compound	symmetry	theory	remark	alloy formation energy referenced to the Im-3m phases of gold and palladium [meV/atom]
PdAu3	Fm-3m	PBE	doubtful: the cell and its end members may not have kept one structure	-76.90